free pair of neutral silicon and hafnium atoms, lowest electronic state found, head-on collision, by centre-of-mass energy by scalar-relativistic ωB97M-V (remark: not checked against measurements; lacks spin-orbit coupling, which matters here) → distance of closest approach (at 1 eV) 1.820 Å, distance of closest approach (at 3 eV) 1.727 Å, distance of closest approach (at 10 eV) 1.538 Å, distance of closest approach (at 30 eV) 1.306 Å, distance of closest approach (at 100 eV) 1.037 Å
free pair of neutral manganese and zinc atoms, lowest electronic state found, head-on collision, by centre-of-mass energy by scalar-relativistic LDA (remark: not checked against measurements) → distance of closest approach (at 1 eV) 1.965 Å, distance of closest approach (at 3 eV) 1.760 Å, distance of closest approach (at 10 eV) 1.488 Å, distance of closest approach (at 30 eV) 1.235 Å, distance of closest approach (at 100 eV) 0.966 Å, distance of closest approach (at 300 eV) 0.737 Å
an isolated pair of neutral Xe and W atoms, lowest electronic state found, head-on collision, by centre-of-mass energy by scalar-relativistic ωB97M-V (remark: not checked against measurements) → distance of closest approach (at 300 eV) 1.017 Å, distance of closest approach (at 1000 eV) 0.756 Å, distance of closest approach (at 3000 eV) 0.556 Å
an isolated pair of neutral Sb and Pb atoms, lowest electronic state found, head-on collision, by centre-of-mass energy by scalar-relativistic LDA (remark: not checked against measurements) → distance of closest approach (at 300 eV) 1.040 Å, distance of closest approach (at 1000 eV) 0.780 Å, distance of closest approach (at 3000 eV) 0.573 Å
pair of neutral Sc atoms in vacuum, lowest electronic state found, head-on collision, by centre-of-mass energy by scalar-relativistic MP2 (remark: not checked against measurements) → distance of closest approach (at 3000 eV) 0.321 Å
an isolated pair of neutral Kr and Pb atoms, lowest electronic state found, head-on collision, by centre-of-mass energy by scalar-relativistic Hartree-Fock (remark: not checked against measurements) → distance of closest approach (at 300 eV) 0.979 Å, distance of closest approach (at 1000 eV) 0.724 Å, distance of closest approach (at 3000 eV) 0.524 Å
free pair of neutral rhodium and lanthanum atoms, lowest electronic state found, head-on collision, by centre-of-mass energy by scalar-relativistic Hartree-Fock (remark: not checked against measurements) → distance of closest approach (at 1000 eV) 0.721 Å, distance of closest approach (at 3000 eV) 0.523 Å
free pair of neutral strontium and rhenium atoms, lowest electronic state found, head-on collision, by centre-of-mass energy by scalar-relativistic Hartree-Fock (remark: not checked against measurements) → distance of closest approach (at 300 eV) 0.948 Å, distance of closest approach (at 1000 eV) 0.700 Å, distance of closest approach (at 3000 eV) 0.515 Å
free pair of neutral nickel and molybdenum atoms, lowest electronic state found, head-on collision, by centre-of-mass energy by scalar-relativistic LDA (remark: not checked against measurements) → distance of closest approach (at 1 eV) 1.597 Å, distance of closest approach (at 3 eV) 1.535 Å, distance of closest approach (at 10 eV) 1.404 Å, distance of closest approach (at 30 eV) 1.231 Å, distance of closest approach (at 100 eV) 1.008 Å, distance of closest approach (at 300 eV) 0.801 Å
free pair of neutral manganese and gallium atoms, lowest electronic state found, head-on collision, by centre-of-mass energy by scalar-relativistic r²SCAN (remark: not checked against measurements) → distance of closest approach (at 1 eV) 1.847 Å, distance of closest approach (at 3 eV) 1.704 Å, distance of closest approach (at 10 eV) 1.485 Å, distance of closest approach (at 30 eV) 1.254 Å, distance of closest approach (at 100 eV) 0.987 Å, distance of closest approach (at 300 eV) 0.753 Å
free pair of neutral krypton and lanthanum atoms, lowest electronic state found, head-on collision, by centre-of-mass energy by scalar-relativistic Hartree-Fock (remark: not checked against measurements) → distance of closest approach (at 1 eV) 2.774 Å, distance of closest approach (at 3 eV) 2.409 Å, distance of closest approach (at 10 eV) 2.008 Å, distance of closest approach (at 30 eV) 1.652 Å, distance of closest approach (at 100 eV) 1.283 Å, distance of closest approach (at 300 eV) 0.967 Å
an isolated pair of neutral Y and Re atoms, lowest electronic state found, head-on collision, by centre-of-mass energy by scalar-relativistic CCSD(T) (remark: not checked against measurements; lacks spin-orbit coupling, which matters here) → distance of closest approach (at 3 eV) 1.771 Å, distance of closest approach (at 10 eV) 1.603 Å, distance of closest approach (at 30 eV) 1.408 Å, distance of closest approach (at 100 eV) 1.167 Å
free pair of neutral phosphorus and lutetium atoms, lowest electronic state found, head-on collision, by centre-of-mass energy by scalar-relativistic LDA (remark: not checked against measurements) → distance of closest approach (at 1 eV) 1.738 Å, distance of closest approach (at 3 eV) 1.670 Å, distance of closest approach (at 10 eV) 1.510 Å, distance of closest approach (at 30 eV) 1.288 Å, distance of closest approach (at 100 eV) 1.032 Å, distance of closest approach (at 300 eV) 0.795 Å
free pair of neutral lithium and beryllium atoms, lowest electronic state found, head-on collision, by centre-of-mass energy by scalar-relativistic ωB97M-V (remark: not checked against measurements) → distance of closest approach (at 1000 eV) 0.1049 Å
free pair of neutral sodium and tantalum atoms, lowest electronic state found, head-on collision, by centre-of-mass energy by scalar-relativistic CCSD(T) (remark: not checked against measurements; lacks spin-orbit coupling, which matters here) → distance of closest approach (at 30 eV) 1.279 Å, distance of closest approach (at 100 eV) 0.980 Å
free pair of neutral sulfur and tin atoms, lowest electronic state found, head-on collision, by centre-of-mass energy by scalar-relativistic r²SCAN (remark: not checked against measurements) → distance of closest approach (at 1000 eV) 0.572 Å, distance of closest approach (at 3000 eV) 0.3862 Å
free pair of neutral argon and niobium atoms, lowest electronic state found, head-on collision, by centre-of-mass energy by scalar-relativistic CCSD(T) (remark: not checked against measurements) → distance of closest approach (at 1 eV) 2.181 Å, distance of closest approach (at 3 eV) 1.953 Å, distance of closest approach (at 10 eV) 1.665 Å, distance of closest approach (at 30 eV) 1.374 Å, distance of closest approach (at 100 eV) 1.063 Å, distance of closest approach (at 300 eV) 0.809 Å
free pair of neutral vanadium and zinc atoms, lowest electronic state found, head-on collision, by centre-of-mass energy by scalar-relativistic MP2 (remark: not checked against measurements) → distance of closest approach (at 1000 eV) 0.523 Å, distance of closest approach (at 3000 eV) 0.3648 Å
an isolated pair of neutral Cr and Re atoms, lowest electronic state found, head-on collision, by centre-of-mass energy by scalar-relativistic MP2 (remark: not checked against measurements; lacks spin-orbit coupling, which matters here; far from CCSD(T), as second order isn't enough) → distance of closest approach (at 1 eV) 1.411 Å, distance of closest approach (at 3 eV) 1.392 Å, distance of closest approach (at 10 eV) 1.332 Å, distance of closest approach (at 30 eV) 1.220 Å
free pair of neutral germanium and barium atoms, lowest electronic state found, head-on collision, by centre-of-mass energy by scalar-relativistic Hartree-Fock (remark: not checked against measurements) → distance of closest approach (at 1 eV) 2.385 Å, distance of closest approach (at 3 eV) 2.176 Å, distance of closest approach (at 10 eV) 1.824 Å, distance of closest approach (at 30 eV) 1.521 Å, distance of closest approach (at 100 eV) 1.191 Å, distance of closest approach (at 300 eV) 0.917 Å
free pair of neutral potassium and xenon atoms, lowest electronic state found, head-on collision, by centre-of-mass energy by scalar-relativistic CCSD(T) (remark: not checked against measurements) → distance of closest approach (at 1000 eV) 0.608 Å, distance of closest approach (at 3000 eV) 0.4134 Å
free pair of neutral sodium and indium atoms, lowest electronic state found, head-on collision, by centre-of-mass energy by scalar-relativistic CCSD(T) (remark: not checked against measurements) → distance of closest approach (at 1 eV) 2.192 Å, distance of closest approach (at 3 eV) 1.923 Å, distance of closest approach (at 10 eV) 1.560 Å, distance of closest approach (at 30 eV) 1.268 Å, distance of closest approach (at 100 eV) 0.994 Å, distance of closest approach (at 300 eV) 0.742 Å
free pair of neutral oxygen and platinum atoms, lowest electronic state found, head-on collision, by centre-of-mass energy by scalar-relativistic ωB97M-V (remark: not checked against measurements) → distance of closest approach (at 300 eV) 0.688 Å, distance of closest approach (at 1000 eV) 0.4898 Å, distance of closest approach (at 3000 eV) 0.3316 Å
free pair of neutral yttrium and tantalum atoms, lowest electronic state found, head-on collision, by centre-of-mass energy by scalar-relativistic Hartree-Fock (remark: not checked against measurements; lacks spin-orbit coupling, which matters here) → distance of closest approach (at 3 eV) 2.025 Å, distance of closest approach (at 10 eV) 1.728 Å, distance of closest approach (at 30 eV) 1.473 Å, distance of closest approach (at 100 eV) 1.187 Å